First-principles data

r2SCAN meta-GGA run on Nb9O25P [C2, no. 5] finished: electron density of states mass = 4.1 m_e, effective density of conduction states at 300 K = 2e+20 per cm³, distance to the next conduction band = 0.00 eV, hole mass = 3.5 m_e, hole density of states mass = 4.3 m_e, effective density of valence states at 300 K = 2.2e+20 per cm³
r2SCAN meta-GGA run on InCa2NaF8 [Pmmm, no. 47] finished: electron density of states mass = 0.76 m_e, effective density of conduction states at 300 K = 1.7e+19 per cm³, distance to the next conduction band = 3.42 eV, hole mass = 2.9 m_e, hole density of states mass = 14 m_e, effective density of valence states at 300 K = 1.3e+21 per cm³
r2SCAN meta-GGA run on Sr3AlSbO7 [I4mm] finished: electron density of states mass = 0.60 m_e, effective density of conduction states at 300 K = 1.2e+19 per cm³, distance to the next conduction band = 2.43 eV, hole mass = 1.4 m_e, hole density of states mass = 2.4 m_e, effective density of valence states at 300 K = 9.3e+19 per cm³
r2SCAN meta-GGA run on PbHfF6 [Cmme] finished: electron density of states mass = 5.1 m_e, effective density of conduction states at 300 K = 2.9e+20 per cm³, distance to the next conduction band = 0.49 eV, hole mass = 1.0 m_e, hole density of states mass = 1.7 m_e, effective density of valence states at 300 K = 5.7e+19 per cm³
r²SCAN+U run on Pb4MnSb3O13 [Cm] finished: electron density of states mass = 0.31 m_e, effective density of conduction states at 300 K = 4.4e+18 per cm³, distance to the next conduction band of its spin = 0.32 eV, hole mass = 4.9 m_e, hole density of states mass = 4.9 m_e, effective density of valence states at 300 K = 2.7e+20 per cm³
r2SCAN meta-GGA run on Bi2SF4 [P42/mnm, no. 136] finished: electron density of states mass = 0.20 m_e, effective density of conduction states at 300 K = 2.2e+18 per cm³, distance to the next conduction band = 0.46 eV, hole mass = 0.43 m_e, hole density of states mass = 1.5 m_e, effective density of valence states at 300 K = 4.7e+19 per cm³
r²SCAN+rVV10 run on Np2NaK3Se6 [C2/m, no. 12] finished: electron density of states mass = 16 m_e, effective density of conduction states at 300 K = 1.6e+21 per cm³, distance to the next conduction band of its spin = 0.08 eV, hole mass = 8.4 m_e, hole density of states mass = 4.2 m_e, effective density of valence states at 300 K = 2.2e+20 per cm³
r²SCAN+rVV10 run on PuY2Cs3Se6 [C2/m, no. 12] finished: electron density of states mass = 6.7 m_e, effective density of conduction states at 300 K = 4.3e+20 per cm³, distance to the next conduction band of its spin = 0.06 eV, distance to the conduction bottom of the other spin = 0.44 eV, hole mass = 45 m_e, hole density of states mass = 13 m_e
r²SCAN+rVV10 run on CdCs6Br8 [Fm-3m, no. 225] finished: electron density of states mass = 0.53 m_e, effective density of conduction states at 300 K = 9.8e+18 per cm³, distance to the next conduction band = 1.64 eV, hole mass = 13 m_e, hole density of states mass = 24 m_e, effective density of valence states at 300 K = 3e+21 per cm³
r2SCAN meta-GGA run on Al2Ba3F12 [Pnnm, no. 58] finished: electron density of states mass = 0.49 m_e, effective density of conduction states at 300 K = 8.7e+18 per cm³, distance to the next conduction band = 0.53 eV, hole mass = 36 m_e, hole density of states mass = 16 m_e, effective density of valence states at 300 K = 1.6e+21 per cm³
r²SCAN+rVV10 run on ZrCs2I5Br [I4mm, no. 107] finished: electron density of states mass = 2.4 m_e, effective density of conduction states at 300 K = 9.6e+19 per cm³, distance to the next conduction band = 0.05 eV, hole mass = 1.2 m_e, hole density of states mass = 3.0 m_e, effective density of valence states at 300 K = 1.3e+20 per cm³
r²SCAN+U+rVV10 run on C3H8MnN2O6 [Pna21, no. 33] finished: electron density of states mass = 8.0 m_e, effective density of conduction states at 300 K = 5.7e+20 per cm³, distance to the next conduction band of its spin = 0.00 eV, hole density of states mass = 30 m_e, effective density of valence states at 300 K = 4e+21 per cm³, distance to the next valence band of its spin = 0.00 eV